[DFT-r2SCAN] B2 La3 N3 Ru2 (I4/mmm): volume = 14.9 Å³/atom
[DFT-r2SCAN] Ti6N5 (C2/m): volume = 10.3 Å³/atom